First-principles data

1. reaction Hf(MeCp)(NH2)* → Hf(MeCp)* + NH2* on Hf/N-terminated HfN(100): rev-vdW-DF2 Hf-N separation at the saddle point for the dissociating bond 3.22 angstrom, ν<sub>imag</sub> of the transition state (magnitude, slab frozen) 207 cm^-1, net Bader charge of the adsorbate at the transition state -0.32 e, change in forward activation energy on including zero-point energy 0.00 eV